Simulation summary

Task: estimate the r²SCAN result for Gd₃Ni₈Al (P6₃/mmc, hexagonal).
Answer: average net Bader charge per Gd atom 1.35 e, average net Bader charge per Ni atom -0.64 e and average net Bader charge per Al atom 1.11 e

Task: estimate the r2SCAN+rVV10 result for BiIn₂GaS₆ (C2/c, monoclinic).
Answer: average net Bader charge per Bi atom 1.42 e, average net Bader charge per In atom 1.40 e, average net Bader charge per Ga atom 1.30 e and average net Bader charge per S atom -0.92 e

Task: estimate the r²SCAN result for Ti₃Rh₂Zn (P3̄m1, trigonal).
Answer: average net Bader charge per Ti atom 1.36 e, average net Bader charge per Rh atom -1.81 e and average net Bader charge per Zn atom -0.48 e

Task: estimate the r2SCAN+U result for MnP3O9 (P-1).
Answer: average net Bader charge per Mn atom 1.98 e, average net Bader charge per P atom 3.88 e and average net Bader charge per O atom -1.51 e